r²SCAN+rVV10 predicts that Ga2Ca3As2Te2 (R-3m) has a volume of 26.5 A^3/atom.